{"compound": "MgLa4Ru", "space_group": "F-43m", "system": "Fe substituting for Ru, 1 in 4", "method": "r²SCAN", "energy of substitution [eV]": 1.93}
{"compound": "cubic Ti₆Pt₇Al₁₆", "space_group": "Fm3̄m", "system": "Al-site Si (13-fold site), 1 in 16", "method": "r²SCAN", "energy of substitution [eV]": 1.25}
{"compound": "cubic Ni₆Zn₂C", "space_group": "Fm3̄m", "system": "Zn-site Al, 1 in 8", "method": "HSE", "remark": "doubtful: it includes the strain energy of another functional's geometry", "energy of substitution [eV]": -1.05}
{"compound": "tetragonal CrHfCN", "space_group": "P4/mmm", "system": "Hf-site Pb, 1 in 8", "method": "GGA-PBEsol", "energy of substitution [eV]": 8.22}
{"compound": "trigonal TaWMo₂C₄", "space_group": "P3m1", "system": "C-site B (next to 3 Ta and 3 W), 1 in 16", "method": "r²SCAN", "energy of substitution [eV]": 1.23}
{"compound": "HfPdTe4", "space_group": "P-3m1", "system": "Cl substituting for Te (next to 3 Pd), 1 in 16", "method": "rVV10", "energy of substitution [eV]": -0.57}
{"compound": "α-tungsten diphosphide", "system": "P-site Bi (6-fold site), 1 in 24", "method": "GGA-PBEsol", "energy of substitution [eV]": 3.21}
{"compound": "EuMg2Sb2", "space_group": "P-3m1", "system": "Y substituting for Eu, 1 in 6", "method": "GGA-PBEsol", "energy of substitution [eV]": 0.64}
{"compound": "hexagonal YPd₆Ga₄", "space_group": "P6̄m2", "system": "Ga-site Zn (9-fold site), 1 in 12", "method": "GGA-PBEsol", "energy of substitution [eV]": 0.71}
{"compound": "hexagonal LiNbTe₂", "space_group": "P6₃/mmc", "system": "Nb-site Zr, 1 in 8", "method": "GGA-PBEsol", "energy of substitution [eV]": -1.08}
{"compound": "L12 NbRu3", "space_group": "Pm-3m", "system": "Gd substituting for Nb, 1 in 8", "method": "BEEF-vdW", "remark": "doubtful: it includes the strain energy of another functional's geometry", "energy of substitution [eV]": 1.39}
{"compound": "tetragonal AgIn₃Sb₂Te₂", "space_group": "P4̄m2", "system": "In-site Hg (next to 2 Sb and 2 Te), 1 in 12", "method": "SCAN+rVV10", "remark": "doubtful: it includes the strain energy of another functional's geometry", "energy of substitution [eV]": 0.69}
{"compound": "tetragonal Ti₄Mo₃Al₉", "space_group": "P4/mmm", "system": "Ti-site W (site 2 of 3), 1 in 8", "method": "r2SCAN-L", "remark": "doubtful: it includes the strain energy of another functional's geometry", "energy of substitution [eV]": 1.10}
{"compound": "tetragonal Ti₁₂ZnGa₃", "space_group": "P4/mmm", "system": "Ga-site Ge (site 2 of 2), 1 in 6", "method": "r2SCAN+SOC", "remark": "doubtful: it includes the strain energy of another functional's geometry", "energy of substitution [eV]": -0.34}
{"compound": "α-quartz germanium(IV) oxide", "space_group": "P3₁21", "system": "Ge-site Na, 1 in 9", "method": "HSE", "energy of substitution [eV]": 5.95}
{"compound": "TaNi6Zn", "space_group": "P4/mmm", "system": "W substituting for Ta, 1 in 4", "method": "GGA-PBEsol", "energy of substitution [eV]": 0.90}